Simulation summary

When F4 Na2 O2 W1 [C2/m, No. 12] is calculated with vdW-DF2 (remark: doubtful), the mean electron mass is 6.49 m_e.
We ran vdW-DF3-opt2 on Nb6 Ti2 Zr1 [Fmmm, No. 69] and found that its density of states within about 0.4 eV of the Fermi level is 1.525 states/eV per atom and its energy of mixing from TiNb2 and ZrNb2 in the I4/mmm structure is 14.57 meV/atom.
When CuSnO3 (copper stannate) [Pnma, No. 62] is calculated with GGA-PBEsol, the density of states within about 0.4 eV of the Fermi level is 0.527 states/eV per atom, the spin polarisation near the Fermi level is -68.91 % and the largest spin moment on one atom is 0.597 μB.
We ran MACE-MPA-0 (machine-learned potential) on Pb5 Sr1 Te6 [C2/m, No. 12] and found that its energy of formation is -0.65 eV/atom.
When Li1 Pd1 Si1 Y1 [F-43m, No. 216] is calculated with r2SCAN meta-GGA, the lowest optical phonon at the zone centre (negative if imaginary) is 149.6 cm⁻¹.
When cubic double perovskite strontium aluminum niobate (+1% biaxial strain in the (110) plane, other dimensions held) is calculated with DD-r²SCANH, the calculated smallest direct gap is 5.400 eV.
We ran PET-OMAD-S (machine-learned potential) on WVSi2 [P-6m2] and found that its shear modulus (Hill average) is 68.73 GPa, its Young's modulus (Hill average) is 185.1 GPa, its elastic constant C11 is 218.2 GPa, its elastic constant C12 is 172.9 GPa, its elastic constant C13 is 191.6 GPa and its elastic constant C33 is 313.7 GPa.
When Be1 S1 Te1 Zn1 [R3m, No. 160] (-0.8% uniaxial strain along [0001]) is calculated with PET-OMAD-S (machine-learned potential), the volume is 20.8 Å³/atom.
We ran GGA-PBEsol on SrHfO3 (strontium hafnate) [Cmcm, No. 63] (+3% biaxial strain in the (010) plane, other dimensions held) and found that its energy relative to the unstrained cell is 26.54 meV/atom and its mean in-plane stress, positive in tension is 9.927 GPa.
When Ba1 In1 Ir1 Zn1 [R3m, No. 160] is calculated with r2SCAN meta-GGA, the phonon-limited resistivity at 300 K is 54.9 μΩ cm.
We ran SevenNet-0 (machine-learned potential) on K3 Na1 Te2 [P-4m2, No. 115] and found that its lowest optical phonon at the zone centre (negative if imaginary) is 40.16 cm⁻¹.
We ran HSE06 hybrid DFT on Pd1 Pt1 [I41/amd, No. 141] (remark: doubtful: it includes the strain energy of another functional's geometry) and found that its energy of formation is -0.02 eV/atom.
When Ge1 Si5 [C2/m, No. 12] (on the lattice of SnSi5) is calculated with GGA-PBEsol, the lowest optical phonon at the zone centre (negative if imaginary) is 88.82 cm⁻¹.
We ran r²SCAN+rVV10 on GeSb2S2Te2 [R3m] (+3.6% shear strain between [11-20] and [0001]) and found that its mean distance to the nearest neighbour is 2.797 Å and its shortest distance from S to its first shell of neighbours is 2.676 Å.
We ran HSE06 hybrid DFT on chalcopyrite copper gallium telluride [I-42d, No. 122] and found that its lattice constant a is 6.063 Å, its lattice constant c is 12.03 Å, its density is 5.834 g/cm³, its mean distance to the nearest neighbour is 2.607 Å and its mean distance from Cu to its 4 nearest neighbours is 2.595 Å. As measured, CuGaTe2 (I-42d) has a = 6.013, c = 11.93 Å (chalcopyrite, 298 K) and a density of 5.99 g/cm³ (chalcopyrite).
We ran OFR2 on O6 Sc3 V1 [R3, No. 146] (remark: doubtful: it includes the strain energy of another functional's geometry) and found that its energy of formation is -3.31 eV/atom.